When Ru at an interstitial site in monoclinic hafnium oxide (spin magnetic moments of 2 and 1 μB in charge states +2 and +1, respectively) is calculated with HISS (remark: the spin is unsure; the host also self-traps holes; such barriers missed their lab check, and real ones can be far lower), the classical activation energy for hole capture at charge +1, from the CC diagram is 1.57 eV and the Marcus-theory energy barrier to hole capture, initial charge +1 is 1.54 eV.